DFT results

NaBa3SbO6 (R-3c) by r²SCAN => nearest neighbours (Sb–O) 2.02 Å, nearest neighbours (Na–O) 2.44 Å, nearest neighbours (Ba–O) 2.68 Å
MgZnTe2 (R3m) by r²SCAN+rVV10 => nearest neighbours (Zn–Te) 2.64 Å, nearest neighbours (Mg–Te) 2.74 Å
AgCrZrSe4 (Imma) by r²SCAN => nearest neighbours (Ag–Se) 2.57 Å, nearest neighbours (Cr–Se) 2.58 Å, nearest neighbours (Zr–Se) 2.70 Å
AlH3 (aluminum hydride) (Cmcm) by r²SCAN => nearest neighbours (Al–H) 1.71 Å
MgAl2GeN4 (I-42m) by r²SCAN => nearest neighbours (Ge–N) 1.87 Å, nearest neighbours (Al–N) 1.90 Å, nearest neighbours (Mg–N) 2.06 Å
C6O3N6 (P63/m) by r²SCAN+rVV10 => nearest neighbours (N–N) 1.12 Å, nearest neighbours (C–O) 1.23 Å, nearest neighbours (C–N) 1.31 Å
Sr2Ni(SeO3)3 (P-1) by r²SCAN+U => nearest neighbours (Se–O) 1.68 Å, nearest neighbours (Ni–O) 2.03 Å, nearest neighbours (Sr–O) 2.50 Å
MgTeO4 (P2/c) by r²SCAN => nearest neighbours (Te–O) 1.84 Å, nearest neighbours (Mg–O) 2.02 Å
Ir2S3 (iridium(III) sulfide) (Pbcn) by r²SCAN => nearest neighbours (Ir–S) 2.31 Å
glaserite-type K3LuV2O8 by r²SCAN => nearest neighbours (V–O) 1.64 Å, nearest neighbours (Lu–O) 2.20 Å, nearest neighbours (K–O) 2.55 Å
Sr2SeS (R-3m) by r²SCAN+rVV10 => nearest neighbours (Sr–S) 3.03 Å, nearest neighbours (Sr–Se) 3.10 Å
RbCaF3 (Pm-3m) by r²SCAN => nearest neighbours (Ca–F) 2.22 Å, nearest neighbours (Rb–F) 3.15 Å